Computed values

When AuC4N3 (space group Ima2) is calculated with HSE06+D3, the maximum zone-centre phonon frequency ω_max of the modelled cell is 2416 cm^-1. We ran r²SCAN on SrTa2O6 (space group Pbam) and found that its maximum zone-centre phonon frequency ω_max of the modelled cell is 867.7 cm^-1. We ran GGA-PBEsol on B4 MgO and found that its maximum zone-centre phonon frequency ω_max of the modelled cell is 526.0 cm^-1. When Sc3Co2Ni (space group P4/mmm) is calculated with SevenNet-l3i5 (machine-learned potential), the maximum zone-centre phonon frequency ω_max of the modelled cell is 279.8 cm^-1. When MgNiO2 (space group Pmmm) (-1.5% uniaxial strain along [001]) is calculated with PET-OMat-S (machine-learned potential), the maximum zone-centre phonon frequency ω_max of the modelled cell is 546.1 cm^-1, the total energy per atom referenced to zero strain is 1.640 meV atom⁻¹ and the σ_uniaxial (tensile > 0) is -3.821 GPa. When AlIn3NP3 (space group Cm) is calculated with GGA-PBEsol, the maximum zone-centre phonon frequency ω_max of the modelled cell is 651.5 cm^-1 and the mixing energy relative to In4NP3 and Al4NP3 in the Cm structure is -32.31 meV atom⁻¹. We ran SevenNet-0 (machine-learned potential) on TaNbV2Al2 (space group Imm2) (remark: doubtful: it relaxed to a cell whose proportions differ from the given one's by over 8%) and found that its maximum zone-centre phonon frequency ω_max of the modelled cell is 393.2 cm^-1 and its mixing energy relative to TaVAl and NbVAl in the Imma structure is 1.138 meV atom⁻¹. When InGa3N4 (space group P-43m) is calculated with GGA-PBEsol, the maximum zone-centre phonon frequency ω_max of the modelled cell is 649.2 cm^-1 and the mixing energy relative to GaN and InN in the F-43m structure is 41.71 meV atom⁻¹. We ran PET-MAD-S 1.6+D3(BJ) (machine-learned potential) on SrMgZn2H4F4 (space group Cmmm) and found that its maximum zone-centre phonon frequency ω_max of the modelled cell is 1796 cm^-1. We ran r²SCAN on KTlPbI4 (space group Cm) and found that its maximum zone-centre phonon frequency ω_max of the modelled cell is 106.0 cm^-1 and its mixing energy relative to Tl2PbI4 and K2PbI4 in the C2/m structure is -0.046 meV atom⁻¹. When ordered K0.5Li0.5BeP (space group C2/m) is calculated with GGA-PBEsol, the maximum zone-centre phonon frequency ω_max of the modelled cell is 648.2 cm^-1. When Fr2CuAgTiTe4 (space group C222) is calculated with r²SCAN+D3(BJ), the maximum zone-centre phonon frequency ω_max of the modelled cell is 285.7 cm^-1. We ran GAM on Cd4SeS3 (space group Amm2) and found that its maximum zone-centre phonon frequency ω_max of the modelled cell is 271.9 cm^-1 and its mixing energy relative to CdS and CdSe in the P42/mnm structure is 7.436 meV atom⁻¹. When β-Cu2HgI4 is calculated with SevenNet-l3i5 (machine-learned potential), the maximum zone-centre phonon frequency ω_max of the modelled cell is 132.0 cm^-1. We ran GGA-PBEsol on MgBe2SeS2 (space group Cc) and found that its maximum zone-centre phonon frequency ω_max of the modelled cell is 560.8 cm^-1 and its mixing energy relative to MgBe2Se3 and MgBe2S3 in the Cc structure is 3.427 meV atom⁻¹. We ran GGA-PBEsol on CsInSe2 (space group C2/c) and found that its maximum zone-centre phonon frequency ω_max of the modelled cell is 236.1 cm^-1. When In2AlAsSb2 (space group Imm2) is calculated with r²SCAN, the maximum zone-centre phonon frequency ω_max of the modelled cell is 318.4 cm^-1. We ran HISS on ordered Rb0.6Na0.2Li0.2I (space group Imm2) and found that its maximum zone-centre phonon frequency ω_max of the modelled cell is 275.1 cm^-1 and its mixing energy relative to Rb3Li2I5 and Rb3Na2I5 in the Immm structure is 6.117 meV atom⁻¹. We ran PET-OMat-S (machine-learned potential) on ordered CaGaAlSe3.5S0.5 (space group Pm) and found that its maximum zone-centre phonon frequency ω_max of the modelled cell is 394.7 cm^-1 and its mixing energy relative to CaGaAlS4 and CaGaAlSe4 in the Cmcm structure is 0.102 meV atom⁻¹. When Ca2AlNbO6 (space group Fm-3m) is calculated with HSE, the maximum zone-centre phonon frequency ω_max of the modelled cell is 919.2 cm^-1. When AlGa3SnSb2Te (space group Cm) is calculated with r²SCAN, the maximum zone-centre phonon frequency ω_max of the modelled cell is 322.7 cm^-1 and the mixing energy relative to Ga4SnSb2Te and Al4SnSb2Te in the I-42m structure is 0.857 meV atom⁻¹. We ran PET-OMat-S (machine-learned potential) on ordered Sn0.125Ge0.875 (space group I-42m) and found that its maximum zone-centre phonon frequency ω_max of the modelled cell is 184.0 cm^-1. We ran MACE-MPA-0 (machine-learned potential) on Ta2FeZn3 (space group R-3m) (in the unit cell of Zr2FeZn3) and found that its maximum zone-centre phonon frequency ω_max of the modelled cell is 258.9 cm^-1. When ordered Mg1.5Zn0.5SiO4 (space group Cm) is calculated with HSE, the maximum zone-centre phonon frequency ω_max of the modelled cell is 890.0 cm^-1. We ran GGA-PBEsol on SrMg2PAs (space group Cm) and found that its maximum zone-centre phonon frequency ω_max of the modelled cell is 328.1 cm^-1. When Sn5SiO12 (space group Cm) is calculated with MACE-MPA-0 (machine-learned potential), the maximum zone-centre phonon frequency ω_max of the modelled cell is 960.5 cm^-1. When ordered Zr0.5Ti0.5TaSi (space group I4mm) is calculated with PET-OMAD-S (machine-learned potential), the maximum zone-centre phonon frequency ω_max of the modelled cell is 383.1 cm^-1. When BaSrSeSO8 (space group P3m1) is calculated with r²SCAN+D3(BJ)-ATM, the maximum zone-centre phonon frequency ω_max of the modelled cell is 1163 cm^-1. When NaLi3Cu4S4 (space group C2/m) is calculated with HSE12s (remark: doubtful: this method may have relaxed the cell to another structure than the given one), the maximum zone-centre phonon frequency ω_max of the modelled cell is 367.1 cm^-1 and the mixing energy relative to NaCuS and LiCuS in the P63/mmc structure is 2.911 meV atom⁻¹. When ordered Sc0.2Ga0.6In0.2N (space group Imm2) is calculated with HSE, the maximum zone-centre phonon frequency ω_max of the modelled cell is 682.4 cm^-1. We ran r²SCAN on MnGa2S2O2 (space group C2) (remark: not the ground state) and found that its maximum zone-centre phonon frequency ω_max of the modelled cell is 619.2 cm^-1 and its mixing energy relative to MnGa2S4 and MnGa2O4 in the I-4 structure is 36.41 meV atom⁻¹. When Fr2Li3IBr4 (space group Cm) is calculated with r²SCAN, the maximum zone-centre phonon frequency ω_max of the modelled cell is 331.7 cm^-1 and the mixing energy relative to Fr2Li3I5 and Fr2Li3Br5 in the C2/m structure is 3.059 meV atom⁻¹.